Q: What does LAK give for Ga4 Ti5 [P6₃/mcm]?
A: The DOS within ~0.4 eV of EF is 0.946 states/eV per atom.